Calculated properties

[DFT-r2SCAN] CaPtP (I41md): average volume per atom = 19.5 Å^3/atom
[evGW0 from r2SCAN] MgScAlO4 (R3m): smallest direct gap from eigenvalue self-consistent GW0 = 7.41 eV
[r2SCAN, Reuss's bound at 300 K] monoclinic Cu2ScO4 (C2/c): bulk modulus in the Reuss approximation at room temperature from the r2SCAN meta-GGA = 177.1 GPa
[DFT-r2SCAN] trigonal CaMn2Bi2(10-11) slab (P-3m1): ΔE_H* (r2SCAN) = 0.58 eV, E_ads of CH3 (r2SCAN) = 1.00 eV, E_ads(H) − E_ads(CH3) (r²SCAN) = -0.42 eV
[r2SCAN+rVV10] tetragonal LaSnO (P4/nmm): incompressibility = 70 GPa
[r2SCAN+rVV10] orthorhombic Sc11Ni4Cu9 (Cmmm): average volume per atom = 16.1 Å^3/atom
[r2SCAN+rVV10] monoclinic Ag2CdGeTe2Se2(1 0 0) slab (C2): E_vac − E_VBM = 5.10 eV
[DFT-PBEsol] orthorhombic YSc4Zr (Amm2): incompressibility = 59 GPa